At the r2SCAN+D3(BJ)-ATM level, V_Pd⁰ (site 1 of 3) in Al₆Pd₅ in C2/m, No. 12 (33-atom host supercell) shows a DOS within ~0.4 eV of E_F of 0.283 states/eV per atom. At the r2SCAN level, Hf_Ti in Co₃Ti₂Si in P6₃/mmc, No. 194 (on 1 of 12 sublattice sites) shows a DOS within ~0.4 eV of E_F of 0.939 states/eV per atom. At the HSE06 level, In_Bi in BiBa₃O in Pm3̄m, No. 221 (on 1 of 8 sublattice sites) (remark: doubtful) shows a DOS within ~0.4 eV of E_F of 0.491 states/eV per atom. According to WC, Sc₄Y₂As₃Te₃ in P1̄, No. 2 has a DOS within ~0.4 eV of E_F of 0.459 states/eV per atom. At the PBEsol level, Cu_Fe in FeCrTa₂ in Fm3̄m, No. 225 (on 1 of 8 sublattice sites) shows a DOS within ~0.4 eV of E_F of 0.638 states/eV per atom. According to HSEsol, Y₈Sb₃Te₄ in C2/m, No. 12 has a DOS within ~0.4 eV of E_F of 0.377 states/eV per atom. According to LDA, MnK₂I₃Cl₃ in Fmm2, No. 42 has a DOS within ~0.4 eV of E_F of 0.222 states/eV per atom, a spin polarization P close to the Fermi level of 29.08 % and a highest spin moment of any atom of 3.026 μB. At the r2SCAN+SOC level, Se substituting for Te (next to 1 Ag and 3 Pt) in Pt3Ag3Te8 in R-3m (1 in 16) shows a DOS within ~0.4 eV of E_F of 0.518 states/eV per atom. According to optB88-vdW, Al_Si in AgPt₅Si in P4/mmm, No. 123 (on 1 of 4 sublattice sites) has a DOS within ~0.4 eV of E_F of 0.742 states/eV per atom. According to HSE06, V_Ir⁰ in RhIrTa in P6₃/mmc, No. 194 (36-atom host supercell) has a DOS within ~0.4 eV of E_F of 0.413 states/eV per atom. At the BEEF-vdW level, Ca2Ir4ZnGe3 in P-4m2 shows a DOS within ~0.4 eV of E_F of 0.376 states/eV per atom. At the r2SCAN level, RuCo2Al3 in P4/mmm shows a DOS within ~0.4 eV of E_F of 0.420 states/eV per atom.